DFT results

Compound; Symmetry; Theory; Energy of formation [eV/atom]
orthorhombic ZnIn₂GeN₄; Pmn2₁, #31; r2SCAN; -0.20
Cs2SeS; Imm2; r²SCAN+rVV10; -1.13